Calculated properties

gas-phase reaction Al(dmap)(CH3)2 → Al(CH3)2 + dmap, dmap: 1-dimethylamino-2-propoxide by RPBE//PBE0-D3(BJ) (remark: not checked against measurements) → reaction enthalpy at 298 K 443.6 kJ/mol